DFT results

PET-MAD-S 1.6 (machine-learned potential) gives Ta2VN3 (P63/mmc, No. 194) a mean atomic volume of 10.1 Å³ per atom.